Si substituting for Ru at the Σ5 (210)[001] symmetric tilt grain boundary in CsCl-type RuAl, most stable site, one solute atom per 1.19 nm²
functional: r2SCAN meta-GGA
smallest Si-Ru spacing around the Si solute: 2.36 Å
smallest Si-Al spacing around the Si solute: 2.58 Å
Bader charge of the Si solute: 0.33 e
Voronoi cell volume of the Si solute: 13.8 Å^3